When Ca2AgAl7 in P4mm is calculated with PBEsol, the calculated VBM–CBM gap is 0.00 eV.
When Al2VAsO8 in F-43m is calculated with PBEsol (remark: doubtful: two programs disagree under PBEsol), the calculated VBM–CBM gap is 2.88 eV.
When MnAlSi in P4/nmm is calculated with HSE06, the calculated VBM–CBM gap is 0.00 eV.
When Cu3AlS4 in I-42m (+1.5% uniaxial strain along [001]) is calculated with HSE06, the calculated VBM–CBM gap is 0.00 eV.